Relaxed structures from a DFT study of these cases:
- C on O's site with added H near the interface of amorphous Al2O3 on amorphous InGa3Zn2O8
- C on O's site near the interface of amorphous Al2O3 on amorphous InGa3Zn2O8

They can include metastable forms and reference structures, such as a clean host or a free molecule. Learned potentials proposed many of the starting structures, and made any amorphous part.

A periodic cell (Al52CGa30HIn10O157Zn20, charge +3), relaxed in r2SCAN:
271
Lattice="11 0 0 0 11 0 0 0 25.3497" pbc="T T T"
Ga 8.324 3.901 0.233
O 7.81 9.382 0.204
O 0.278 9.914 0.261
In 2.516 3.906 0.397
Zn 7.34 0.298 0.627
O 5.587 7.164 0.641
Zn 3.606 0.709 0.704
Ga 9.555 9.138 0.873
Ga 5.529 5.227 0.991
Ga 3.46 7.333 0.983
O 3.671 5.462 1.138
O 8.909 5.491 1.081
O 5.792 3.215 1.207
In 10.958 6.219 1.202
O 1.526 7.737 1.167
O 9.034 2.852 1.582
Zn 10.974 2.909 1.649
O 0.374 1.025 1.722
O 2.99 2.321 1.694
O 3.288 10.166 1.802
Zn 1.457 9.681 1.861
O 8.96 10.56 2.121
O 6.238 0.414 2.258
O 0.747 4.524 2.32
O 9.831 7.821 2.256
Ga 6.024 2.176 2.671
Zn 8.252 6.442 2.682
O 5.973 5.534 2.835
O 3.938 7.806 2.778
Ga 10.27 0.434 3.074
O 7.222 8.011 3.119
Zn 8.749 3.737 3.219
Ga 5.598 7.303 3.43
Ga 2.806 2.069 3.474
O 0.361 9.879 3.545
Ga 3.876 9.947 3.503
In 7.294 10.03 3.454
O 4.62 2.647 3.919
O 7.295 2.606 3.928
O 0.895 6.776 3.881
Ga 10.65 8.13 3.881
Zn 4.749 4.691 4.024
Ga 1.192 4.868 4.074
O 10.005 1.868 4.248
O 8.724 5.309 4.239
O 2.941 0.444 4.261
Zn 2.745 7.177 4.294
O 5.441 9.729 4.452
O 1.708 3.002 4.586
O 3.042 5.265 4.767
O 2.966 8.944 4.999
Zn 1.55 10.319 5.02
O 8.564 10.751 4.975
Ga 8.284 1.604 5.148
O 5.139 7.142 5.267
Ga 5.356 2.532 5.644
O 9.989 8.162 5.556
Zn 10.801 2.861 5.814
O 5.818 4.316 5.788
O 0.439 4.771 5.818
Ga 4.597 8.822 5.972
O 6.582 1.251 6.054
In 7.857 5.004 6.121
O 8.781 2.908 6.465
In 2.365 4.069 6.547
Zn 10.771 6.525 6.48
Zn 4.789 5.897 6.728
In 9.049 9.613 6.701
O 1.059 10.615 6.805
O 3.933 2.412 6.891
O 4.431 10.497 6.992
Zn 2.427 0.937 7.153
O 1.372 7.372 7.209
O 7.024 9.277 7.238
Ga 6.231 10.92 7.257
O 1.142 2.5 7.382
O 9.208 5.887 7.372
O 6.439 5.982 7.764
O 4.321 8.049 7.781
Ga 0.981 9.052 7.755
O 3.337 5.253 7.996
O 9.063 0.272 8.08
O 10.225 8.885 8.349
In 8.245 2.176 8.43
Zn 2.67 7.067 8.611
O 6.223 1.175 8.688
Ga 4.569 2.027 8.662
Ga 3.962 9.822 8.71
In 6.263 7.899 8.789
O 3.297 0.77 9.052
Zn 9.251 5.053 9.058
O 2.228 9.312 9.14
Ga 0.658 2.62 9.171
Ga 6.113 4.904 9.237
O 9.954 3.195 9.409
O 7.606 3.949 9.351
O 4.836 3.541 9.585
Ga 9.602 7.942 9.805
O 5.463 9.651 9.773
Ga 9.756 10.985 9.825
O 0.398 0.911 9.892
O 1.752 3.934 9.931
Ga 3.451 4.706 9.999
O 4.987 6.188 10.049
O 7.861 7.417 9.958
O 10.161 6.266 10.311
Zn 1.977 10.957 10.303
Zn 6.418 0.221 10.548
O 8.326 1.065 10.511
O 2.104 6.903 10.575
O 9.859 9.451 10.883
In 0.745 5.325 11.226
In 9.106 2.759 11.499
Zn 8.075 6.421 11.696
O 3.616 4.935 11.899
Ga 4.666 6.466 11.912
Ga 2.213 8.249 11.865
O 2.549 10.091 11.889
H 1.352 1.809 11.977
O 5.464 0.685 12.135
O 10.854 3.597 12.124
O 8.199 4.55 12.126
O 6.306 6.921 12.454
O 3.207 2.299 12.62
O 10.434 0.263 12.799
C 1.996 2.188 12.78
Ga 9.826 9.364 12.828
O 3.71 7.735 12.87
O 8.632 7.941 12.973
O 0.669 8.437 13.024
Zn 4.444 10.22 13.095
O 0.67 5.684 13.28
Ga 6.302 1.716 13.379
Ga 1.176 10.708 13.365
O 8.198 1.983 13.498
Zn 4.169 3.954 13.489
O 6.073 3.535 13.59
Ga 6.919 8.158 13.679
O 1.344 2.578 13.839
Al 7.819 4.111 13.783
Al 0.094 4.091 13.853
O 6.407 9.915 13.89
Al 0.737 7.116 14.273
Ga 9.45 0.789 14.593
O 9.48 4.059 14.622
O 9.634 9.892 14.665
O 7.49 5.601 14.772
O 3.603 9.436 14.767
O 4.25 5.709 14.86
Al 3.868 7.622 14.898
O 5.508 1.295 15.079
O 2.195 6.893 15.18
O 5.827 7.574 15.155
O 3.327 3.409 15.382
O 10.414 7.17 15.398
Al 6.385 10.776 15.441
O 0.939 4.26 15.546
Al 2.294 10.333 15.539
Al 5.873 5.737 15.601
Al 1.566 2.526 15.734
Al 2.626 5.141 15.664
Al 8.851 6.364 15.704
O 10.565 1.907 15.759
O 7.987 0.356 15.916
O 2.408 1.015 15.989
Al 4.798 2.654 16.087
O 8.328 8.056 16.144
Al 10.02 8.861 16.061
O 0.783 9.496 16.111
Al 9.709 3.447 16.366
O 5.833 4.074 16.409
O 5.759 9.694 16.652
Al 6.681 8.117 16.772
O 8.084 2.804 16.988
O 8.986 5.101 16.956
O 4.011 7.664 17.002
O 6.652 6.281 17.231
Al 7.298 4.373 17.383
O 2.596 5.244 17.446
O 2.918 10.171 17.388
Al 7.995 1.135 17.502
O 4.42 1.933 17.632
Al 4.36 9.263 17.609
O 1.625 2.582 17.688
Al 1.172 9.556 17.838
Al 2.774 1.069 17.862
O 10.41 3.434 18.117
Al 2.861 6.863 18.08
O 10.262 9.069 18.127
Al 1.288 4.311 18.314
O 1.484 7.92 18.338
O 6.61 0.517 18.388
O 9.48 0.786 18.413
O 1.024 0.203 18.531
Al 0.023 1.781 18.483
O 0.209 5.699 18.549
O 6.909 8.443 18.527
Al 9.548 5.003 18.912
Al 7.319 6.728 18.969
Al 10.804 7.382 18.994
O 7.567 4.704 19.108
O 9.066 6.797 19.085
Al 5.237 1.493 19.196
Al 9.571 10.26 19.338
O 4.67 9.309 19.384
O 3.453 0.88 19.592
Al 6.496 9.931 19.556
O 3.575 6.707 19.682
O 1.993 4.223 20.018
O 0.578 1.898 20.192
O 6.073 2.777 20.181
O 6.049 6.361 20.152
O 8.113 10.192 20.254
Al 1.109 0.161 20.449
Al 6.223 4.586 20.542
Al 4.954 7.739 20.535
O 2.201 9.733 20.545
O 5.661 0.328 20.61
O 9.896 4.666 20.643
O 0.221 7.46 20.712
O 10.584 10.301 20.739
Al 3.885 10.47 20.688
Al 3.051 5.452 20.795
Al 1.411 3.016 21.209
O 6.314 8.778 21.209
O 4.456 4.525 21.358
Al 0.146 5.783 21.548
Al 1.788 8.151 21.503
Al 6.674 1.641 21.556
O 3.709 8.228 21.784
O 8.353 2.328 21.938
O 1.922 6.258 21.881
Al 7.692 9.624 21.891
O 7.271 4.831 22.03
Al 8.937 4.174 22.068
O 1.091 0.421 22.247
O 2.774 2.42 22.217
O 0.555 3.995 22.366
O 3.959 10.912 22.505
Al 4.22 3.337 22.647
Al 10.708 10.204 22.571
O 9.171 9.062 22.703
O 7.077 0.106 22.757
O 9.868 5.944 22.807
O 5.693 2.391 22.859
Al 2.547 0.824 23.049
O 0.908 8.846 23.008
O 5.08 6.402 23.277
Al 6.636 5.748 23.412
Al 4.261 7.899 23.42
Al 9.331 7.451 23.511
Al 5.434 10.813 23.518
Al 8.767 1.721 23.566
O 10.074 0.545 23.885
O 9.347 3.578 23.893
Al 0.112 3.996 24.036
O 7.638 7.123 23.953
O 5.491 9.107 24.009
O 4.098 3.45 24.411
O 2.967 8.026 24.606
O 2.181 0.553 24.711
Al 5.762 2.597 24.765
O 6.682 4.584 24.803
Al 1.133 8.405 24.756
O 7.578 1.958 24.875
O 10.335 7.726 24.949
O 5.237 0.817 24.966
O 0.626 2.632 25.049
O 0.957 5.201 24.976
Al 6.64 8.181 25.011
Al 0.471 0.771 25.224

A periodic cell (Al52CGa30HIn10O157Zn20, charge +2, net moment 1 μB), relaxed in r2SCAN:
271
Lattice="11 0 0 0 11 0 0 0 25.3497" pbc="T T T"
Ga 8.336 3.852 0.19
O 7.793 9.374 0.221
O 0.256 9.891 0.258
In 2.501 3.895 0.413
Zn 7.377 0.307 0.698
Zn 3.591 0.685 0.695
O 5.587 7.161 0.728
Ga 9.537 9.118 0.872
Ga 5.52 5.216 1.01
Ga 3.432 7.315 1.023
O 8.891 5.428 1.14
O 5.751 3.2 1.223
O 3.656 5.447 1.177
In 10.925 6.187 1.209
O 1.491 7.712 1.201
O 9.013 2.796 1.566
Zn 10.952 2.872 1.635
O 0.359 0.987 1.711
O 2.963 2.293 1.695
Zn 1.438 9.679 1.85
O 3.271 10.155 1.82
O 8.925 10.55 2.121
O 6.216 0.406 2.288
O 0.722 4.487 2.324
O 9.795 7.808 2.261
Ga 6.002 2.173 2.684
Zn 8.218 6.448 2.673
O 3.905 7.795 2.824
O 5.953 5.512 2.871
Ga 10.247 0.414 3.062
Zn 8.728 3.768 3.149
O 7.199 7.989 3.188
Ga 2.792 2.038 3.474
Ga 5.568 7.277 3.468
O 0.334 9.856 3.53
Ga 3.848 9.906 3.521
In 7.258 10.01 3.479
O 4.596 2.638 3.929
O 7.284 2.641 3.919
O 0.851 6.74 3.905
Ga 10.624 8.109 3.877
Zn 4.707 4.679 4.036
Ga 1.157 4.832 4.076
O 9.995 1.844 4.237
O 8.744 5.311 4.217
O 2.935 0.421 4.284
Zn 2.696 7.153 4.329
O 5.405 9.688 4.483
O 1.686 2.962 4.588
O 2.997 5.239 4.761
O 2.92 8.919 5.038
Zn 1.509 10.314 4.996
O 8.562 10.742 4.958
Ga 8.265 1.599 5.107
O 5.107 7.103 5.317
Ga 5.341 2.522 5.649
O 10.013 8.165 5.574
Zn 10.821 2.795 5.783
O 5.793 4.31 5.813
O 0.416 4.719 5.831
O 6.547 1.201 5.983
Ga 4.553 8.783 6.004
In 7.846 4.967 6.06
O 8.752 2.899 6.44
In 2.362 4.045 6.541
Zn 10.75 6.483 6.452
In 9.053 9.623 6.69
Zn 4.801 5.864 6.808
O 1.009 10.616 6.778
O 3.917 2.392 6.89
O 4.384 10.463 7.023
Zn 2.473 0.858 7.115
O 1.347 7.32 7.208
O 7.032 9.282 7.224
Ga 6.187 10.905 7.227
O 9.156 5.885 7.335
O 1.15 2.435 7.376
Ga 0.951 9.022 7.677
O 4.344 8.013 7.837
O 6.445 5.92 7.87
O 3.298 5.223 8.038
O 9.134 0.302 8.058
In 8.232 2.18 8.377
O 10.216 8.908 8.372
O 6.22 1.205 8.623
Zn 2.638 7.064 8.635
Ga 4.541 2.014 8.663
In 6.33 7.904 8.781
Ga 3.964 9.778 8.774
Zn 9.257 5.079 9.015
O 3.273 0.755 9.067
Ga 0.659 2.632 9.123
O 2.184 9.296 9.051
Ga 6.125 4.869 9.349
O 9.958 3.206 9.357
O 4.832 3.508 9.618
O 7.632 3.907 9.579
O 5.545 9.687 9.73
Ga 9.683 10.934 9.802
Ga 9.696 7.94 9.852
O 1.752 3.853 10.019
Ga 3.448 4.693 10.007
O 7.936 7.452 9.974
O 0.369 0.951 10.109
O 4.941 6.115 10.127
O 10.261 6.235 10.241
Zn 2.007 10.857 10.321
Zn 6.401 0.283 10.52
O 8.292 1.068 10.473
O 2.163 6.853 10.617
O 10.005 9.474 10.921
In 0.786 5.294 11.231
In 8.773 2.962 11.351
O 3.028 9.817 11.523
Zn 8.017 6.589 11.763
Ga 2.22 8.234 11.915
O 5.364 1.011 11.988
Ga 0.415 1.46 12.016
O 3.556 4.841 11.963
Ga 4.589 6.431 11.96
O 10.758 3.232 12.145
O 8.309 4.767 12.228
O 6.212 7.043 12.419
H 2.939 2.045 12.672
O 10.147 0.432 12.836
Zn 4.315 10.515 12.82
Ga 9.952 9.421 12.886
O 3.59 7.585 13.02
O 8.533 8.154 12.957
O 0.652 8.319 13.002
C 2.054 1.528 13.074
Ga 6.204 1.925 13.315
O 0.548 5.494 13.254
O 8.062 2.189 13.424
O 2.445 0.323 13.635
O 6.026 3.742 13.55
Zn 4.137 4.124 13.636
Ga 6.793 8.307 13.629
Al 7.85 4.156 13.823
O 6.155 10.055 13.756
Al 0.111 3.881 13.899
O 1.374 2.412 13.991
Al 0.653 6.978 14.216
Ga 9.424 0.831 14.628
O 9.493 3.989 14.652
O 9.671 9.948 14.683
O 7.507 5.635 14.813
O 4.239 5.7 14.95
Al 3.744 7.504 14.878
O 5.463 1.424 15.027
O 5.819 7.629 15.135
O 3.456 9.34 15.088
O 2.09 6.752 15.152
Al 2.099 10.491 15.19
Al 6.334 10.895 15.317
O 3.32 3.399 15.387
O 10.37 7.19 15.369
O 0.91 4.191 15.601
Al 5.888 5.801 15.633
Al 2.562 5.091 15.748
O 7.932 0.444 15.833
O 10.514 1.882 15.843
Al 1.518 2.461 15.833
Al 8.803 6.44 15.776
O 0.799 9.601 16.033
O 2.324 0.938 16.127
Al 4.791 2.707 16.141
Al 10.042 8.897 16.067
O 8.326 8.144 16.161
Al 9.706 3.473 16.412
O 5.826 4.125 16.448
O 5.78 9.787 16.544
Al 6.671 8.204 16.779
Al 4.123 9.329 16.787
O 4.008 7.599 16.926
O 8.063 2.836 17.009
O 8.99 5.128 16.972
O 6.683 6.349 17.225
Al 7.301 4.411 17.41
Al 7.975 1.16 17.478
O 2.59 5.255 17.507
O 4.385 1.95 17.649
O 1.609 2.586 17.747
O 2.973 10.181 17.673
Al 1.241 9.605 17.782
Al 2.763 1.02 17.947
Al 2.893 6.909 18.112
O 10.272 9.094 18.067
O 10.377 3.435 18.16
O 1.464 7.926 18.232
O 6.579 0.568 18.352
O 9.434 0.774 18.414
Al 1.285 4.314 18.377
Al 10.987 1.781 18.526
O 6.925 8.518 18.508
O 0.983 0.209 18.569
O 0.196 5.694 18.573
Al 9.529 5.032 18.948
Al 7.318 6.81 18.975
Al 10.829 7.402 18.96
O 7.565 4.766 19.122
O 9.073 6.845 19.077
Al 5.211 1.54 19.214
Al 9.537 10.23 19.324
Al 6.439 10.018 19.461
O 4.753 9.332 19.6
O 3.465 0.945 19.674
O 3.537 6.743 19.724
O 6.034 2.879 20.143
O 1.985 4.223 20.064
O 6.028 6.425 20.131
O 0.546 1.894 20.232
O 8.059 10.121 20.23
Al 1.069 0.144 20.473
O 5.753 0.428 20.637
Al 6.204 4.673 20.552
Al 4.963 7.822 20.606
O 2.181 9.736 20.582
O 9.863 4.673 20.668
O 0.254 7.475 20.674
O 10.532 10.301 20.747
Al 3.865 10.466 20.675
Al 3.028 5.483 20.83
Al 1.389 3.012 21.244
O 4.442 4.575 21.401
Al 6.638 1.775 21.498
Al 0.12 5.802 21.545
Al 1.794 8.14 21.525
O 6.321 8.661 21.502
O 1.879 6.243 21.92
O 3.662 8.17 21.861
Al 7.697 9.591 21.889
O 8.317 2.327 21.96
O 7.25 4.853 22.045
Al 8.928 4.179 22.127
O 2.757 2.419 22.249
O 1.075 0.399 22.27
O 0.513 3.988 22.382
O 3.982 10.908 22.495
Al 10.698 10.166 22.58
Al 4.195 3.36 22.667
O 9.172 9.047 22.713
O 9.848 6.004 22.771
O 7.177 0.108 22.852
O 5.679 2.418 22.857
Al 2.551 0.8 23.047
O 0.895 8.82 23.027
O 5.062 6.384 23.417
Al 8.526 1.381 23.475
Al 6.626 5.742 23.454
Al 9.301 7.453 23.531
Al 4.251 7.891 23.477
Al 5.447 10.795 23.528
O 10.018 0.474 23.869
O 9.318 3.711 23.916
O 7.631 7.1 24.029
Al 0.08 3.967 24.051
O 5.438 9.12 24.112
O 4.078 3.452 24.429
O 2.162 0.522 24.708
O 2.944 8.008 24.656
Al 5.742 2.602 24.779
O 6.661 4.554 24.829
Al 1.113 8.374 24.771
O 7.559 1.929 24.876
O 5.208 0.829 24.951
O 0.592 2.595 25.044
O 0.942 5.169 24.995
O 10.315 7.7 24.97
Al 6.612 8.169 25.052
Al 0.44 0.746 25.2

A periodic cell (Al52CGa30HIn10O157Zn20, charge +1), relaxed in r2SCAN:
271
Lattice="11 0 0 0 11 0 0 0 25.3497" pbc="T T T"
Ga 8.362 3.879 0.214
O 7.872 9.392 0.244
O 0.273 9.913 0.298
In 2.529 3.944 0.432
Zn 7.577 0.347 0.72
Zn 3.581 0.709 0.694
O 5.707 7.213 0.845
Ga 9.587 9.093 0.94
Ga 5.568 5.243 0.976
Ga 3.376 7.363 1.039
O 5.8 3.196 1.227
O 8.931 5.439 1.163
O 3.709 5.508 1.151
In 10.945 6.196 1.189
O 1.481 7.737 1.195
O 9.035 2.782 1.557
O 2.994 2.338 1.691
Zn 10.985 2.884 1.675
O 0.391 0.994 1.765
O 3.278 10.15 1.76
Zn 1.438 9.727 1.927
O 6.308 0.379 2.19
O 9.01 10.55 2.162
O 0.79 4.519 2.3
O 9.884 7.79 2.337
Ga 6.049 2.112 2.655
O 6.058 5.498 2.817
Zn 8.309 6.406 2.763
O 3.919 7.865 2.78
Ga 10.329 0.377 3.156
Zn 8.762 3.609 3.223
Ga 5.631 7.306 3.214
O 7.298 7.997 3.197
Ga 2.84 2.05 3.472
Ga 3.836 9.905 3.484
In 7.316 10.028 3.473
O 0.404 9.855 3.665
O 4.672 2.561 3.92
O 1.069 6.826 3.925
O 7.326 2.456 3.956
Zn 4.849 4.611 3.977
Ga 1.31 4.927 4.018
Ga 10.75 8.089 3.96
O 2.843 0.393 4.154
O 8.894 5.192 4.243
O 10.008 1.853 4.262
O 5.443 9.877 4.391
Zn 2.931 7.186 4.483
O 1.728 2.992 4.558
O 3.137 5.205 4.656
O 8.654 10.692 4.984
O 5.106 7.251 5.081
O 3.026 9.008 5.104
Zn 1.65 10.405 5.246
Ga 8.322 1.53 5.252
Ga 5.48 2.468 5.643
O 9.976 7.949 5.618
Zn 10.89 2.905 5.657
O 6.009 4.258 5.662
O 0.555 4.797 5.751
Ga 4.781 8.959 5.957
In 8.052 4.873 6.092
O 6.697 1.245 6.253
O 8.839 2.866 6.528
In 2.52 4.005 6.455
Zn 5.25 5.965 6.462
Zn 10.831 6.415 6.543
O 3.986 2.482 6.747
In 9.035 9.502 6.695
O 0.574 10.401 6.803
O 4.585 10.565 7.041
O 6.964 9.169 7.078
O 7.014 6.281 7.322
O 1.408 7.16 7.38
O 0.868 2.784 7.459
O 3.852 5.212 7.631
Ga 6.391 10.876 7.554
O 4.354 8.065 7.691
O 9.739 5.257 7.793
Ga 0.876 8.839 7.81
Zn 1.046 0.925 7.985
O 8.52 0.142 8.158
Ga 4.221 1.802 8.433
O 10.085 8.693 8.407
In 7.936 2.285 8.509
Ga 10.896 3.981 8.606
Zn 2.92 6.846 8.624
Ga 3.865 9.814 8.617
In 6.202 7.875 8.718
O 5.976 1.291 8.792
O 2.912 0.651 8.918
O 6.837 4.062 8.916
Zn 8.136 5.529 8.901
Ga 5.105 4.68 8.998
O 2.181 9.167 9.039
O 9.606 3.065 9.55
O 1.403 4.689 9.515
O 0.155 0.343 9.628
O 4.109 3.239 9.618
O 5.53 9.768 9.573
O 4.88 6.319 9.825
O 7.795 7.224 9.868
Ga 9.395 10.963 9.86
Ga 9.499 7.965 9.971
Zn 1.786 10.7 10.34
H 0.686 2.174 10.442
Zn 6.162 0.36 10.604
O 8.084 1.085 10.613
Ga 2.667 3.591 10.671
O 2.408 7.049 10.824
O 10.011 6.504 10.854
O 9.537 9.496 11.054
C 1.161 2.565 11.337
In 0.804 5.721 11.272
O 3.105 9.892 11.417
Ga 4.274 6.491 11.641
In 9.195 2.615 11.655
Zn 7.933 6.319 11.792
O 0.202 3.576 11.911
O 3.448 4.769 11.943
O 5.17 1.084 12.091
O 8.254 4.444 12.136
Ga 2.256 8.44 12.09
O 6.006 6.918 12.249
Ga 1.084 1.288 12.816
O 10.206 1.08 12.868
Ga 9.756 9.08 12.885
Zn 4.109 10.636 12.925
O 8.346 7.887 13.04
O 0.587 8.322 13.011
O 3.575 7.612 13.104
Ga 6.099 1.956 13.371
O 0.667 5.62 13.351
Ga 6.544 8.205 13.467
O 2.066 10.927 13.525
O 7.945 2.131 13.616
O 5.949 3.76 13.634
Zn 4.071 4.218 13.661
O 6.082 10.008 13.715
Al 7.83 4.072 13.812
Al 0.225 4.024 13.929
O 1.282 2.625 14.048
Al 0.695 7.062 14.321
O 9.551 3.955 14.55
O 9.676 10.019 14.464
Ga 9.381 0.961 14.59
O 7.507 5.594 14.766
Al 3.759 7.517 14.928
O 4.189 5.704 15.02
O 5.43 1.386 15.076
O 5.771 7.593 15.099
O 3.427 9.346 15.155
Al 2.029 10.463 15.206
O 2.089 6.834 15.31
O 10.312 7.279 15.339
Al 6.347 10.857 15.273
O 3.277 3.435 15.453
Al 5.882 5.758 15.594
Al 8.745 6.502 15.741
O 7.96 0.368 15.842
Al 1.494 2.495 15.819
O 0.845 4.289 15.779
Al 2.543 5.128 15.841
O 10.508 1.874 15.934
Al 9.956 8.994 15.973
O 2.317 0.951 16.071
O 8.28 8.229 16.115
O 0.692 9.641 16.053
Al 4.761 2.715 16.15
Al 9.792 3.533 16.375
O 5.827 4.117 16.465
O 5.757 9.798 16.527
Al 6.619 8.212 16.742
Al 4.102 9.368 16.826
O 8.107 2.851 16.942
O 9.014 5.161 16.905
O 4.067 7.638 17.006
O 6.729 6.363 17.157
Al 7.988 1.181 17.442
Al 7.341 4.408 17.365
O 2.624 5.283 17.591
O 4.358 1.964 17.66
O 2.919 10.204 17.685
O 1.601 2.59 17.755
Al 1.171 9.622 17.797
Al 2.734 1.042 17.933
Al 2.902 6.953 18.148
O 10.25 9.122 18.111
O 10.369 3.475 18.182
O 1.456 7.951 18.237
O 6.575 0.609 18.327
O 9.4 0.804 18.449
Al 1.273 4.331 18.38
Al 10.962 1.805 18.509
O 6.897 8.529 18.473
O 0.95 0.23 18.575
O 0.197 5.723 18.598
Al 7.314 6.825 18.932
Al 9.533 5.051 18.952
Al 10.815 7.432 18.962
O 7.575 4.778 19.082
O 9.063 6.86 19.06
Al 5.195 1.57 19.212
Al 9.518 10.257 19.347
Al 6.438 10.062 19.396
O 4.774 9.357 19.631
O 3.451 0.958 19.678
O 3.525 6.792 19.769
O 6.022 2.914 20.141
O 1.98 4.24 20.079
O 6.025 6.44 20.092
O 0.537 1.92 20.227
O 8.025 10.088 20.228
Al 1.059 0.173 20.472
Al 6.209 4.702 20.542
O 5.763 0.462 20.622
Al 4.969 7.836 20.628
O 2.174 9.755 20.596
O 9.849 4.709 20.678
O 0.246 7.509 20.683
Al 3.857 10.49 20.682
Al 3.014 5.504 20.841
O 10.511 10.348 20.77
Al 1.385 3.024 21.25
O 4.446 4.626 21.423
Al 6.633 1.809 21.493
Al 0.109 5.833 21.544
Al 1.795 8.161 21.539
O 6.31 8.6 21.598
O 1.863 6.262 21.931
O 3.665 8.183 21.893
Al 7.674 9.579 21.896
O 8.316 2.351 21.965
O 7.252 4.892 22.042
Al 8.933 4.211 22.144
O 1.082 0.434 22.268
O 2.766 2.452 22.264
O 0.494 3.989 22.387
O 3.991 10.924 22.497
Al 10.698 10.199 22.59
Al 4.204 3.4 22.681
O 9.17 9.072 22.715
O 7.171 0.115 22.847
O 9.849 6.04 22.778
O 5.692 2.461 22.855
O 0.894 8.854 23.042
Al 2.559 0.825 23.052
Al 8.521 1.376 23.461
Al 6.646 5.78 23.464
O 5.075 6.411 23.527
Al 9.314 7.489 23.545
Al 4.281 7.93 23.502
Al 5.448 10.814 23.55
O 10.02 0.488 23.88
O 9.323 3.754 23.931
O 7.65 7.13 24.049
Al 0.09 3.965 24.062
O 5.462 9.15 24.168
O 4.103 3.502 24.441
O 2.15 0.548 24.706
O 2.957 8.055 24.665
Al 5.752 2.608 24.786
O 6.696 4.582 24.835
Al 1.125 8.425 24.789
O 5.159 0.88 24.92
O 7.575 1.931 24.866
O 0.971 5.178 24.977
O 10.33 7.722 24.988
O 0.574 2.604 25.079
Al 6.661 8.208 25.094
Al 0.444 0.761 25.236
